Calculated properties

According to r²SCAN shifted to the HSE06 gap, K2Tl2CdF6 [C2/m] has a refractive index at 589 nm (nearly perpendicular to the ab plane) of 1.68, a refractive index at 589 nm (along b) of 1.68 and a refractive index at 589 nm (at 10° from a) of 1.71.
According to r²SCAN shifted to the HSE06 gap, AgPdAs2O7 [No. 5] has a refractive index at 589 nm (at 3° from c) of 2.55, a refractive index at 589 nm (along b) of 2.73 and a refractive index at 589 nm (nearly perpendicular to the bc plane) of 3.11.